crystal	space group	system	functional	result
ordered MoSe0.5Te1.5	P3m1	-	r²SCAN+rVV10	calculated min. direct gap 0.847 eV
ordered Hf0.5Ti0.5Ge	Pmma	(001) in-plane biaxial strain of +3.6%	MACE-MPA-0 (machine-learned potential)	volume 18.0 Å³/atom
D022 titanium trialuminide	I4/mmm	(001) in-plane biaxial strain of -1.5%	MACE-MPA-0 (machine-learned potential)	volume 15.2 Å³/atom
MnRh3Pd3P4	Amm2	-	DFT (PBE)	magnetic moment 0.00 Bohr magnetons per atom